First-principles data

1. TiSi2C3 [P3m1]: GLLB-SC mean electron mass 0.74 electron masses
2. Zn5S4Te [I-4m2], ε_biax = +1% in the (001) plane: DFT-PBEsol mean electron mass 0.14 electron masses
3. InGa3Se3S [P3m1], -1% biaxial strain in the (0001) plane: PBE+D3(BJ) mean electron mass 0.13 electron masses
4. Sb2S3 [R-3m]: PBE+D3(BJ) (remark: doubtful: the gap is so narrow that the bands may be inverted) mean electron mass 0.18 electron masses
5. In6TeS5, two-dimensional (2D) nanosheet: DFT-PBEsol mean electron mass 0.22 electron masses
6. RbLaSn2O6 [P4/mmm], +1.5% biaxial strain in the (100) plane, other dimensions held: DFT-PBEsol mean electron mass 0.18 electron masses
7. Li2SnMoO6 [R3]: DFT-PBE mean electron mass 0.86 electron masses
8. MgS [P6_3mc], ε_biax = -3% in the (0001) plane: DFT-PBEsol mean electron mass 0.25 electron masses
9. MgCd2Te3 [P3m1]: WC mean electron mass 0.09 electron masses
10. InGe2NbO6 [P4/mmm]: DFT-PBE mean electron mass 0.26 electron masses
11. ZnSiO3 [C2/m], ε = -2.25% along [010], all other strain components zero: DFT-PBEsol mean electron mass 0.34 electron masses
12. Sc2AlB3N6 [P-6], constrained to the Ga2AlB3N6 lattice: PBE+D3(BJ) mean electron mass 0.97 electron masses